formula & symmetry & system & functional & remark & result \\
\hline
4H-carborundum & - & defect pair of a P atom occupying a Si lattice site and an interstitial H atom (P(Si)–H(i)), at the h site of Si, total magnetic moment 0 μ_B for q = +2 and 1 μ_B for q = +1, metastable configuration for q = +2 & HISS & one charge is never the lowest (negative U); the pair isn't bound at some charges; such values missed their lab check & vertical defect-to-conduction-band transition energy, initial charge +1 3.29 eV; Eem for hole capture at q = +1 (vertical, if radiative) 0.39 eV \\
polar orthorhombic (Pca21) HfO2 with Gd on 6.25% of the cation sites and compensating vacancies on 1.56% of the O sites & - & stress-free, one quasi-random Hf30Gd2O63 cell, uniform polarization reversal through the tetragonal structure & GGA-PBEsol & the same calculation in r2SCAN+rVV10 missed its lab check; the tetragonal structure is distorted; real films switch at far lower fields & intrinsic coercive field from the maximum slope of the switching path, forward 15.6 MV/cm; backward-switching intrinsic Ec, from the steepest gradient of the energy–polarization path 11.4 MV/cm \\
monoclinic HfO2 & P21/c & Rh on Hf's site, in its lowest form at each charge & HSE & not checked against measurements & lowest principal value of the force dipole tensor at defect charge q = -1, Fermi level at the top of the valence band (positive when it dilates the crystal) -8.2 eV; middle of the three eigenvalues of the elastic dipole P, charge state q = -1, Fermi level pinned at the VBM, P > 0 for expansion -1.2 eV; maximum principal elastic dipole, charge -1, EF − E_VBM = 0 (positive for expansion) 4.9 eV \\
cleavage of the SiH3–vinyl bond upon electron attachment to the isolated molecule to give the SiH3⁻ anion and C2H3 & - & - & ωB97M-V//ωB97X-D3(BJ) & not checked against measurements & minimum energy thermochemically required for the reaction at 0 K 2.68 eV \\
bare (100) facet of MgO & - & reaction Mg* + SiF4(g) → [1 Si in Mg's place, with 2 F adsorbed]* + MgF2(g) at a top Mg atom (originally bonded to 5 O), surface unit cell of 1.41 nm² & ωB97M-V//r2SCAN+rVV10 & not checked against measurements & conversion reaction energy 2.36 eV \\
diamond cubic Si & Fd-3m & O on Si's site, charge +1, C2v symmetry & r²SCAN & - & O–Si separation averaged over 2 neighbours of the defect's oxygen atom (64-site supercell, single-k-point sampling) 1.712 Å; net integrated spin magnetization 1 μB \\
clean RuAl(110) slab & - & O atom (bonded to C, and to Al of the surface; accepting an H bond from O) of intact adsorbed acetylacetone (enol), adsorbate coverage of 1.00 per nm² & r2SCAN ΔSCF on r2SCAN+rVV10 geometries & not checked against measurements & core-level O 1s binding-energy shift (relative to O bonded to C in gaseous Hacac, after adding the adsorbate-free surface's work function) -1.52 eV; initial-state part of the O 1s shift (relative to O bonded to C in gaseous Hacac, after adding the adsorbate-free surface's work function) 1.08 eV; final-state (screening) part of the O 1s shift (relative to O bonded to C in gaseous Hacac, after adding the adsorbate-free surface's work function) -2.60 eV \\
N_O defect in a-Ga-Zn-O (Ga/Zn = 1/1) & - & on O site, pre-defect bond distances 1.89 Å to Ga and 1.94/1.97/2.05 Å to Zn, EC − EF = 0, w.r.t. ½N2 and ½O2 & DD-PBE0 & a learned potential made the glass; not checked against measurements, and a related check on crystals missed; a single hole may be bound too weakly; one site in one model & formation energy at charge 0 4.84 eV \\
reaction [Au(H2O)2]⁺ + C3H3N2⁻ ⇌ [Au(C3H4N2)(OH)] + H2O in water & - & ligand, in any protonation state: imidazole & ωB97M-V/C-PCM//B3LYP-D4 with no outer waters & the same calculation in ωB97M-V/SMD missed its lab check & log10 of the association constant at 25 °C 31.6 \\
bare Ru(0001) against amorphous Si3N4 having 4.3 NH2 and 4.3 NH sites per nm² & - & initial uptake of bis(ethylcyclopentadienyl)ruthenium after the inhibitor trimethoxy(propyl)silane (100 Pa; a layer with a one-molecule gap in each cell wherever it stays), precursor gas at 10 Pa & transition-state theory on r2SCAN+rVV10 (no better than guessing on published processes) & this method missed its lab check on sticking probabilities; first steps on ideal surfaces, not a film's selectivity; one patch of a glass that a learned potential made; the slab has a lower form; this approach missed its lab check on selectivity; uptake on Si3N4 is rough & base-10 logarithm of the uptake rate on Ru(0001) relative to Si3N4 at 150 °C 24.2; base-10 logarithm of the uptake rate on Ru(0001) relative to Si3N4 at 250 °C 20.6; base-10 logarithm of the uptake rate on Ru(0001) relative to Si3N4 at 350 °C 18.1 \\
Pb-alloyed RP Sr2TiO4 (4 Sr → Pb per 4 f.u.) & - & most stable configuration found, cell and ions fully relaxed, P21/m symmetry & r2SCAN+rVV10 & not checked against measurements & largest O displacement magnitude u_max from ideal positions 0.65 Å \\
β-trisilicon tetranitride & - & Y atom occupying a Si lattice site (YSi), spin state with total moment 2 μB for defect charge +1 and 1 μB for defect charge 0 & r2SCAN + one-dimensional multiphonon theory with HSE06 coupling & it has rearranged away from the named sites; one charge would lose its carrier to a band; such values missed their lab check badly, and real capture can be far faster & direct multiphonon-emission cross section for valence-band hole capture at room temperature, q = 0 3.2e-19 cm² \\
α-quartz silicon(IV) oxide & - & F atom occupying an O lattice site (FO), spin state with total moment 0 μB for defect charge +1 and 1 μB for defect charge 0 & HISS & one charge is never the lowest (negative U); such values missed their lab check & vertical defect-to-conduction-band transition energy, initial charge 0 6.11 eV; Eem for hole capture at q = 0 (vertical, if radiative) 2.86 eV \\
theta-aluminium oxide & C2/m & interstitial H atom (H(i)), Q = 0, S = 1/2, point group ~Cs & PBEsol on HSE06 geometries & this charge is never the stable one & total net spin on aluminum atoms 0.09 electrons; total net spin on hydrogen atoms 0.50 electrons; total net spin on oxygen atoms 0.41 electrons \\
an isolated pair of neutral Co and Cd atoms & - & lowest electronic state found, classical scattering by the repulsive part of the potential, Cd striking Co at rest, by laboratory energy & scalar-relativistic r2SCAN & not checked against measurements & cross-section for nuclear stopping at an energy of 291 eV 563 eV Å²; cross-section for nuclear stopping at an energy of 872 eV 1040 eV Å²; cross-section for nuclear stopping at an energy of 2907 eV 1870 eV Å²; cross-section for nuclear stopping at an energy of 8722 eV 3050 eV Å² \\
the gas-phase dissociative electron attachment e⁻ + InMe3(PMe3) → InMe3⁻ + PMe3 & - & - & B2GP-PLYP-D3(BJ)//ωB97X-D3(BJ) & not checked against measurements & minimum energy thermochemically required for the reaction at 0 K 0.61 eV \\